{"formula": "Cu4BaAs2", "sg": "R-3m", "case": "biaxial ε∥ = -0.8%, (0001) plane", "xc": "DFT (PBEsol)", "density of states N(E) averaged over approximately EF ± 0.2 eV [states/eV per atom]": 0.304, "elastic strain energy [meV atom⁻¹]": 1.528, "mean in-plane stress σ∥ (positive = tensile) [GPa]": -1.618}
{"formula": "PtV4", "sg": "Fmmm", "case": "P = 12 GPa", "xc": "r2SCAN-L", "density of states N(E) averaged over approximately EF ± 0.2 eV [states/eV per atom]": 1.123}
{"formula": "Ni3PtBa2", "sg": "R-3m", "xc": "r2SCAN+rVV10", "density of states N(E) averaged over approximately EF ± 0.2 eV [states/eV per atom]": 0.448}
{"formula": "RhCu7", "sg": "Fm-3m", "case": "+2% biaxial strain in the (001) plane", "xc": "DFT (r2SCAN)", "density of states N(E) averaged over approximately EF ± 0.2 eV [states/eV per atom]": 0.421, "elastic strain energy [meV atom⁻¹]": 3.390, "mean in-plane stress σ∥ (positive = tensile) [GPa]": 2.225}